Computed values

- CsGaBiH (11$\bar{2}$0) surface in P3m1, 6.8-Å-thick slab: LDA (remark: doubtful: it includes the strain energy of another functional's geometry) surface energy γ 0.43 J m-2
- YbCuSb (11$\bar{2}$0) surface in P6$_{3}$mc, 4.5-Å-thick slab: r²SCAN (remark: doubtful: it includes the strain energy of another functional's geometry) surface energy γ 0.87 J m-2
- ordered Ta$_{0.875}$Nb$_{0.125}$ (100) surface in I4/mmm, 4.6-Å-thick slab: LDA (remark: doubtful: it includes the strain energy of another functional's geometry) surface energy γ 2.86 J m-2
- ordered Hf$_{0.5}$Zr$_{0.5}$O$_{2}$ (110) surface in I4$_{1}$/amd, 7.1-Å-thick slab: PET-MAD-S 1.6 (machine-learned potential) surface energy γ 1.45 J m-2